compound; symmetry; method; remark; ΔEf [eV/atom]; experimental value
Li2AuTaSe2S2; Fmm2; DFT (PBEsol); -; -0.75; -
RhCu4Ag4; I4/mmm, No. 139; PET-OMat-S (machine-learned potential); -; 0.13; -
ordered BeZn0.5Cd2.5S4; C2, No. 5; SG4; -; -0.67; -
Hg8Ag; I4/mmm; SCAN; doubtful: it includes the strain energy of another functional's geometry; 0.07; -
Pb3STe2; Immm, No. 71; DFT (PBEsol); -; -0.40; -
Ti3N; P6322, No. 182; DFT (PBEsol); -; -1.09; -
Al8P7As; Fmm2; MS0; -; -0.79; -
TiMnPtAl; F-43m; DFT (PBEsol); -; -0.73; -
Nb2Co5NiAl4; I4/mmm, No. 139; HSE06 hybrid DFT; -; -0.28; -
YPt3Ge; P4mm; r2SCAN-L; -; -0.90; -
UCu2Si2; I4/mmm, No. 139; r2SCAN meta-GGA; -; -0.43; -
ordered Mo3As0.75P0.25; Fm-3, No. 202; PET-MAD-S 1.6 (machine-learned potential); -; -0.08; -
γ-Ca2SiO4; Pnma; mBEEF; doubtful: it includes the strain energy of another functional's geometry; -3.37; formation enthalpy = -3.336 eV/atom (γ, 298 K)
SrLaRu2Pb2; P4mm, No. 99; r2SCAN+SOC; -; -0.30; -
LaTiCu2Ni2; P-3m1, No. 164; DFT (PBEsol); -; -0.19; -
TaRe3S5Te3; Pm, No. 6; HSE06+D3(BJ); doubtful: it includes the strain energy of another functional's geometry; -0.52; -
TiCo5; F-43m; vdW-DF-cx; doubtful: it includes the strain energy of another functional's geometry; -0.12; -
Ga5Al2As3Sb4; R3m, No. 160; r2SCAN meta-GGA; -; -0.32; -
Pb3Hf2S7; I4/mmm, No. 139; LAK; doubtful: it includes the strain energy of another functional's geometry; -1.13; -
Ge2Al2S5; P-3m1, No. 164; HSE06 hybrid DFT; doubtful: it includes the strain energy of another functional's geometry; -0.62; -
CuCd2InSe4; I-42m, No. 121; DFT (PBEsol); -; -0.48; -
Sn3CuNi2; R-3c; r2SCAN meta-GGA; -; -0.14; -
In7As3Bi4; R3m, No. 160; HSE06 hybrid DFT; doubtful: it includes the strain energy of another functional's geometry; -0.15; -
Ru4Ni5Pt; Amm2, No. 38; r2SCAN meta-GGA; -; 0.13; -